Calculated properties

At the PBEsol level, Ru in fcc Rh (at the Σ3 (112)[1-10] STGB) (solute coverage of 1.41 nm⁻²) (remark: the same calculation in r2SCAN missed its lab check; the solute's site lies off the boundary plane) shows a segregation energy from its most stable site in bulk Rh (negative if bound) (most stable site) of -0.02 eV.

At the RPBE level, diffusion of B along the coincidence interface between Rh(111) and N-terminated TiN(111) (16:13 heterointerface supercell, azimuthal angle 13.9°, misfit strain of -0.4% and -0.4% accommodated in TiN) (remark: the same calculation in r2SCAN missed its lab check; an idealized interface) shows a segregation energy from its most stable site in bulk Rh (negative if bound) of -0.17 eV.